First-principles data

Al3GaSb4 (P-43m), +2% biaxial strain in the (001) plane, other dimensions held by PBEsol -> average nearest-neighbor distance 2.695 Å, minimum first-shell distance around Ga 2.692 Å, longest Ga–X distance (X = first-shell neighbor) 2.692 Å
Ga5AsSb4 (R3m), +2% biaxial strain in the (10-10) plane, other dimensions held by PBEsol -> average nearest-neighbor distance 2.610 Å, minimum first-shell distance around As 2.491 Å, longest As–X distance (X = first-shell neighbor) 2.604 Å